DFT results

formula	space group	case	functional	V/N [Å^3/atom]
Mo2AsP	Pmm2	m/n superlattice, m = 3, n = 3	GGA-PBEsol	15.0